Simulation summary

Ba2CeBe2P4 [C2/m] was studied in DFT-HSE06, where its theoretical band gap equals 1.00 eV.
C16H20N2 [P2_1/c, No. 14] was studied in DFT-HSE06, where its theoretical band gap equals 3.77 eV.
Cu8As2P [Immm] was studied in DFT-r2SCAN, where its theoretical band gap equals 0.00 eV.
chalcopyrite CuGaS2 [I-42d] was studied in DFT-HSE06, where its theoretical band gap equals 2.15 eV. Measurements on it find a band gap of 2.53 eV (chalcopyrite, 298 K, direct).